{"formula": "Ti3Ta4W12Ru4Os4Sn3", "sg": "Cmmm", "xc": "r2SCAN, with independent particles", "thin-film extinction coefficient (k) at λ = 248 nm": 2.94, "index of refraction of the film at 248 nm": 2.76}
{"formula": "Pd3SnO8", "sg": "P21/c", "case": "temperature: 900, bands: hse06, carriers: electrons, doping: 19", "xc": "AMSET without the carriers' screening of phonons (r2SCAN's bands fitted to HSE06's, with spin-orbit coupling)", "AMSET thermopower at n = 10¹⁹ cm⁻³ and T = 900 K [μV K⁻¹]": -435}